Computed values

We ran RPBE on copper diffusion along the coincidence-site-lattice interface between rhodium (111) and titanium-terminated TiN(111) (16:13 supercell match, relative rotation 13.9°, with the strain (-0.4% and -0.4%) applied to TiN) (remark: the same calculation in r2SCAN missed its lab check; an idealized interface; metastable, as the host can rebuild around the defect) and found that its sum of migration energy along [-101] and any defect formation energy is 3.05 eV, its sum of migration energy along [1-21] and any defect formation energy is 3.05 eV, its change in diffusion activation energy from bulk to boundary (direction of lowest activation energy) is -0.16 eV and its E<sub>a</sub>,gb(min) − E<sub>a</sub>,bulk + ΔE<sub>seg</sub> is -0.34 eV. We ran harmonic transition-state theory on RPBE//rev-vdW-DF2 on the reaction Al(C2H5)3* → Al(C2H5)2* + C2H5* on Al-terminated γ-TiAl(110) precovered with 6.6 C2H5 per nm² (slab cell with a surface area of 1.37 nm²) (remark: the barrier may be too high, as the path starts above the reactants' lowest state; the saddle has no imaginary mode on a rigid slab; the surface itself rearranges; the layer rearranges into a higher form than its reference, and a lower one may exist; may include a further rebuilding of the surface; may be too fast, as any rise to the separated fragments isn't counted) and found that its log10 of the reactive sticking coefficient at 300 °C, neglecting site blocking by the layer is -58.5. When W on Si's site at the perfect screw dislocation in Si [Fd-3m] (Burgers vector 1/2⟨110⟩, line along ⟨110⟩, core structure: glide set, reconstructed with a double period, one defect per 15.4 Å of line) is calculated with r2SCAN, the d<sub>NN</sub>(W), bulk, q = 0 is 2.44 Å, the q_Löwdin(W), bulk, defect charge 0 is 0.45 e, the Hirshfeld magnetic moment of W in the bulk in charge state 0 is 1.46 μ_B and the bulk defect relaxation volume (q = 0) is 6.2 Å3. We ran r2SCAN+rVV10 on rescaled r2SCAN geometries on interstitial Br in CoAl [Pm-3m] (most stable site, Br next to 4 Co and 2 Al, Br taken from Br2 gas) (remark: not checked against measurements; run without spin, though r2SCAN would give the crystal moments; the small cell strains the interstitial, raising its energy) and found that its E<sub>sol</sub> (no ZPE) is 10.40 eV and its zero-point-corrected dissolution energy (zero-point term from r²SCAN) is 10.44 eV. When Sn(CH<sub>3</sub>)<sub>3</sub>Cl + Al(CH<sub>3</sub>)<sub>3</sub> → Sn(CH<sub>3</sub>)<sub>4</sub> + Al(CH<sub>3</sub>)<sub>2</sub>Cl (gas-phase ligand exchange) is calculated with ωB97M-V//ωB97X-D3(BJ) (remark: not checked against measurements), the enthalpy of the singlet transition state relative to the separated reactants at 298 K is 9.9 kJ mol⁻¹. We ran PBE0-D3(BJ) on r2SCAN+rVV10 geometries on one HCl molecule in amorphous TiSi2O6 (remark: not checked against measurements; a learned potential made the glass; for the intact gas, which may also react with the glass; in some cells counted from a lower form of the glass) and found that its median permeation barrier over 5 cells (highest point on the lowest-barrier path through the glass, relative to the free gas) is 1.47 eV and its diffusion energy barrier ΔE<sub>diff</sub> (top of the easiest pathway through the glass, with the lowest-energy site as zero), median value for 5 cells is 1.88 eV. When the reaction Si-O + HBr → Si-Br + H-O of one molecule with one Si-O bond in amorphous SiO<sub>2</sub> with one OH group per six Si atoms (Si<sub>36</sub>O<sub>75</sub>H<sub>6</sub> model) (scission of one 1.61 Å bond chosen for its low-energy product, with 4 O around the attacked silicon and 2 Si subtending 141° at the leaving oxygen) is calculated with PBE0-D3(BJ) on r2SCAN+rVV10 geometries (remark: the same calculation in r2SCAN+rVV10 missed its lab check on reaction energies; the glass is a bond-switching model), the reaction energy ΔE referenced to the isolated molecule and the bare glass, negative if favorable is -0.15 eV. We ran r2SCAN on the 12 O atoms (those within 4 Å of the defect) at an O vacancy (charge +2; the missing O was bonded to 2 In and 1 Ga; nearest metals Ga at 2.1 Å, In at 2.2 Å, In at 2.3 Å, In at 3.2 Å and Zn at 3.3 Å) in amorphous indium gallium zinc oxide with an atomic ratio of In:Ga:Zn = 3:1:1 (remark: not checked against measurements; a learned potential made the glass; includes a lasting rearrangement of the glass; without the cell's charged background, about 0.2 eV higher per unit of positive charge) and found that its average defect-induced change in the initial-state O 1s binding energy of the same atoms is 0.05 eV. We ran ωB97X-D3(BJ) on the gas-phase protolysis TaI5 + (CH3)3CNH2 → Ta((CH3)3CNH)I4 + HI and found that its Ta-N bond length in the first product (bond formed by the reaction) is 1.90 Å, its MBO(Ta–N) for the new bond in the first product is 1.42, its Hirshfeld partial charge on the Ta atom of the first product is 0.45 e, its r(H–I) for the bond formed in the second product is 1.61 Å and its MBO of the newly formed H–I bond in product 2 is 0.99. We ran DD-r2SCAN on an iridium atom occupying a gallium lattice site (Ir<sub>Ga</sub>) in GaN (ground-state structure at each charge state q) (remark: not checked against measurements) and found that its Ω<sub>rel</sub> for q = +1 with E<sub>F</sub> at the valence-band maximum is 4.1 Å3, its V<sub>rel</sub> (q = +1, E<sub>F</sub> = CBM) is 10.1 Å3, its slope of defect formation energy vs. (001) biaxial tensile strain, charge state +1, Fermi level at VBM is -165 meV/%, its rate of change of the formation energy with uniaxial-stress tensile strain along [100], q = +1, Fermi energy at the valence band edge, lowest value over orientations is -67 meV/% and its maximum strain derivative of the defect formation energy over orientations, uniaxial tension along [100], charge state +1, Fermi level at the VBM is -33 meV/%. When a Zn atom (bonded to 5 O at 1.97 to 2.48 Å) in amorphous indium gallium zinc oxide with an atomic ratio of In:Ga:Zn = 1:1:4 (no defects, quench #6) is calculated with r2SCAN with semicore states (remark: such values missed their lab check; a learned potential made the glass), the electric quadrupole interaction constant C_Q(⁶⁷Zn) is -19.3 MHz. When Ga-site-doped GaN (P63mc, [In]/([In]+[Ga]) = 2.78%, N_In = 1.2×10²¹ cm⁻³) (periodic charge-neutral doping, pristine r2SCAN lattice constants, SOC not included) is calculated with r2SCAN (remark: not checked against measurements), the VBM energy of the doped crystal relative to the pristine VBM, after alignment at the host cores is 0.019 eV, the valence-band-edge spectral weight after doping is 97 %, the In share of the VB edge is 1.4 %, the host-core-aligned shift of the conduction band minimum (CBM) with doping is -0.033 eV, the spectral weight P<sub>Km</sub>(k) of the conduction band edge state is 100 % and the percentage contribution of indium to the conduction band minimum (CBM) is 2.6 %. We ran ωB97X-D3(BJ) on gaseous Zr(NHtBu)(OMe)3⁺ (doublet, cation of: (tert-butylamido)trimethoxozirconium) and found that its zero point energy (ZPE) is 7.167 eV. We ran r2SCAN on a Zn atom (bonded to 5 O; 3.57 Å from the defect) at an O vacancy holding one H (charge -1; as H on metal; the missing O was bonded to 3 In and 1 Zn; nearest metals In at 2.1 Å, In at 2.1 Å, In at 2.4 Å, Zn at 2.4 Å and Zn at 3.0 Å) in amorphous InGaZnO<sub>4</sub> (a-InGaZnO<sub>4</sub>) (remark: not checked against measurements; a learned potential made the glass; it may ionize in a larger cell; metals trap two of the electrons, and in HSE06 such forms are almost never as stable as charge +1; without the cell's charged background, about 0.2 eV higher per unit of positive charge; with the core hole its sign may differ) and found that its initial-state Zn 1s core-level binding energy shift relative to the Zn average in the defect-free film is 0.19 eV and its initial-state contribution to the Zn 1s binding energy shift, referenced to the same atom with no defect present is 0.03 eV. We ran LAK with a full core hole on r2SCAN geometries on an O atom (neighbours In at 2.11 Å (which has 6 O), In at 2.14 Å (5 O), In at 2.15 Å (6 O), In at 2.58 Å (7 O)) in non-crystalline In-Ga oxide of metal composition In:Ga = 3:1 (melt-quench model no. 7, without defects, 1 eV smearing, energy calibration from the experimental ZnO peak position) (remark: such values missed their lab check; a learned potential made the glass) and found that its oxygen K-edge photoabsorption onset (defined by σ reaching 0.25 Mb) is 531.37 eV, its normalized first moment of the O K-edge XAS spectrum over 528–548 eV is 538.26 eV, its photon energy of the 1st of 3 absorption maxima at the oxygen K edge is 532.7 eV, its energy of the 2nd of 3 peaks in the O K-edge XANES is 537.6 eV and its O K-edge absorption peak energy (3rd of 3 peaks) is 544.2 eV. When a Ga atom (bonded to 5 O; 2.90 Å from the defect) at an O vacancy holding two H (charge +2; as one H on metal and a hydroxyl; the missing O was bonded to 3 Ga; nearest metals Ga at 1.8 Å, Ga at 2.0 Å, Ga at 2.2 Å, Ga at 3.1 Å and Zn at 3.6 Å) in non-crystalline Ga-Zn oxide of metal composition Ga:Zn = 5:1 is calculated with HSE06 on r2SCAN geometries (remark: such values missed their lab check; a learned potential made the glass), the nuclear quadrupole coupling constant C_Q of ⁷¹Ga is 21.0 MHz.